- Cd2Zn3S2Te3 (space group R3m), at 1 GPa: HSE06 relative volume variation -1.878 %
- AlSiS (space group R-3m), at 2 GPa: r2SCAN+D3(BJ) relative volume variation -4.032 %